DFT results

## beta-Si3N4 [P63/m], interstitial Ta, charge +1, spin 1, about S6 symmetry, nucleus: Ta with 6 N at 2.40 to 2.41 Å, part of the defect and with the most spin
HSE06 results
remark: transition-metal guests' couplings missed their lab check; much of the isotropic part may be the PAW potential's error; the PAW potential made test molecules' isotropic parts too large; the orbital term is left out, and may be large; the isotropic part lacks core polarization; in a test radical the isotropic part was over 25% off the all-electron value
principal ¹⁸¹Ta hyperfine value (smallest in size): 620 MHz
principal ¹⁸¹Ta hyperfine value (middle in size): 622 MHz
principal ¹⁸¹Ta hyperfine value (largest in size): 622 MHz